DFT results

Formula, Space group, Functional, Result
SrGeSe₃, P2₁/c, r2SCAN+rVV10, hull distance 77 meV per atom; cohesive energy (E_coh) 3.89 eV/atom; mass density 4.90 g/cm³
C2H6MnO6, P21/c, r2SCAN+U+rVV10, electron occupation of the 2p subshell per oxygen atom 4.9; band center ε_2p − E_VBM of occupied O states -4.63 eV
YRuGa₃, Pm3̄m, r²SCAN, unscreened plasma frequency 3.45 eV; r.m.s. Fermi speed 4.80 ×10⁵ m/s; product of resistivity and mean free path 21.4 ×10⁻¹⁶ Ω m²
Sc₄Cu₂ZnGa, R3̄m, r²SCAN, "ε″ (interband, 0.5 eV) 26; ε″ (interband, 0.75 eV) 8.9; ε″ (interband, 1 eV) 6.3; ε″ (interband, 1.25 eV) 10; ε″ (interband, 1.5 eV) 13; ε″ (interband, 2 eV) 13"